Calculated properties

## Ba2UMnO6 (Fm-3m), neutral U-on-Mn antisite defect, 40-atom cell
PBEsol+U+SOC results
remark: doubtful: the moment doesn't fit the electron count, so bands are partly filled on this k-mesh
total spin moment ms of the cell: 17.81 μB
highest spin moment of any atom: 4.084 μB
largest orbital moment magnitude on any atom: 1.066 μB

## Cs2ZrBr5I (I4mm), Ba dopant on a Cs site, 1 in 8
AM05 results
total spin moment ms of the cell: 1 μB
highest spin moment of any atom: 0.200 μB

## TiSn2S2Se4 (P-3m1), Sc dopant on a Ti site, 1 in 4
vdW-DF-cx results
remark: doubtful
total spin moment ms of the cell: 0.002 μB
highest spin moment of any atom: 0.000 μB

## SrCaSi (P31m), neutral N at an interstitial site, 27-atom cell
GGA-PBEsol results
remark: doubtful
total spin moment ms of the cell: 0.097 μB
highest spin moment of any atom: 0.002 μB

## Ba3Ru2O7 (I4/mmm), neutral vacant Ba site (9-fold site), 24-atom cell
HSE06 results
remark: doubtful
total spin moment ms of the cell: 10.11 μB

## CsYZnTe3 (Cmcm), Ni dopant on a Zn site, 1 in 6
r2SCAN+rVV10 results
total spin moment ms of the cell: 2 μB
highest spin moment of any atom: 1.306 μB

## O1-nickel dioxide (P-3m1), Ir dopant on a Ni site, 1 in 9
TASK results
total spin moment ms of the cell: 1 μB
highest spin moment of any atom: 0.641 μB

## Cs4HClBr2 (P2/m), S dopant on a Cl site, 1 in 4
r2SCAN+D4 results
total spin moment ms of the cell: 0.999 μB
highest spin moment of any atom: 0.871 μB

## HgRhF6 (R-3), neutral Rh interstitial, 32-atom cell
LDA results
total spin moment ms of the cell: 1 μB
highest spin moment of any atom: 0.229 μB

## LiScTl2F6 (Fm-3m), neutral vacant Tl site, 40-atom cell
HSE06 results
remark: doubtful
total spin moment ms of the cell: 1 μB

## TeSO4 (Cc), Cl dopant on an O site (site 2 of 4), 1 in 16
MS0 results
total spin moment ms of the cell: 1 μB
highest spin moment of any atom: 0.351 μB

## Hf4TiSSe9, neutral Hf vacancy (site 1 of 4) in a sheet, 30-atom cell
GGA-PBEsol results
remark: doubtful: the moment doesn't fit the electron count, so bands are partly filled on this k-mesh
total spin moment ms of the cell: 0.667 μB
highest spin moment of any atom: 0.295 μB